Calculated properties

With DFT (r2SCAN), we obtain for intermetallic Cs$_2$NaAlBi$_2$ in Ibam a ΔE$_{f}$ of -0.53 eV per atom.
Calculations on BaSr3Ag4Bi4 in C2/m with r2SCAN+rVV10 yield a ΔE$_{f}$ of -0.73 eV per atom.
Calculations on cubic Rh$_{6}$SbTa in Fm$\bar{3}$m with DFT (r2SCAN) yield a ΔE$_{f}$ of -0.42 eV per atom.
Calculations on monoclinic La$_{2}$Te$_{4}$V in P2$_{1}$/m with r2SCAN+rVV10 yield a ΔE$_{f}$ of -1.48 eV per atom.
With DFT (r2SCAN), we obtain for tetragonal CaCoN in P4$_{2}$/mmc a ΔE$_{f}$ of -0.71 eV per atom.
With DFT (r2SCAN), we obtain for orthorhombic C$_{2}$CaO$_{6}$Sn in Pbca a ΔE$_{f}$ of -1.90 eV per atom.
With DFT (r2SCAN), we obtain for orthorhombic Al$_{2}$O$_{5}$Zr in Cmcm a ΔE$_{f}$ of -3.26 eV per atom.
Calculations on cubic HNi$_{3}$Pd in Pm$\bar{3}$m with DFT (PBEsol) yield a ΔE$_{f}$ of -0.01 eV per atom.
Calculations on orthorhombic GaO$_{4}$YZn in Pnma with DFT (r2SCAN) yield a ΔE$_{f}$ of -2.57 eV per atom.
With DFT (PBEsol), we obtain for LaFeZn2Ga4 in P-4m2 a ΔE$_{f}$ of -0.29 eV per atom.
Calculations on orthorhombic FeLiMn$_{2}$O$_{4}$ in Ama2 with r2SCAN+U yield a ΔE$_{f}$ of -1.92 eV per atom.
With DFT (r2SCAN), we obtain for trigonal GeIrO$_{3}$ in P$\bar{3}$1m a ΔE$_{f}$ of -0.96 eV per atom.
Calculations on monoclinic Al$_{2}$As$_{4}$Ca$_{3}$ in C2/m with r2SCAN+rVV10 yield a ΔE$_{f}$ of -1.15 eV per atom.
Calculations on tetragonal MnSc$_{4}$ in I4/m (without spin polarization) with DFT (r2SCAN) yield a ΔE$_{f}$ of 0.15 eV per atom.
Calculations on cubic NiO$_{6}$W$_{2}$ in Fm$\bar{3}$m with r2SCAN+U yield a ΔE$_{f}$ of -1.68 eV per atom.
With DFT (r2SCAN), we obtain for cubic BaFe$_{4}$Sb$_{12}$ in Im$\bar{3}$ a ΔE$_{f}$ of -0.12 eV per atom.
With r2SCAN+rVV10, we obtain for ZrMoO5 in P-1 a ΔE$_{f}$ of -2.78 eV per atom.
With DFT (r2SCAN), we obtain for rhombohedral AlNTi in R3m a ΔE$_{f}$ of -1.23 eV per atom.
With r2SCAN+rVV10, we obtain for tetragonal GeHg$_{2}$Te$_{4}$ in I$\bar{4}$ a ΔE$_{f}$ of -0.13 eV per atom.
Calculations on monoclinic CuF$_{4}$Mn in P2$_{1}$/c with DFT (r2SCAN) yield a ΔE$_{f}$ of -2.38 eV per atom.
Calculations on tetragonal Mg$_{2}$O$_{4}$Si in I$\bar{4}$2d with DFT (r2SCAN) yield a ΔE$_{f}$ of -3.02 eV per atom. In experiments on Mg2O4Si (forsterite, Pnma), the formation enthalpy is -2178 kJ/mol (298 K).
With r2SCAN+rVV10, we obtain for orthorhombic MnRh$_{3}$Sb$_{4}$ in Pbam a ΔE$_{f}$ of -0.46 eV per atom.
Calculations on monoclinic GaHfN in Pm with DFT (r2SCAN) yield a ΔE$_{f}$ of -1.22 eV per atom.
With DFT (r2SCAN), we obtain for Nb6C in P-1 a ΔE$_{f}$ of -0.22 eV per atom.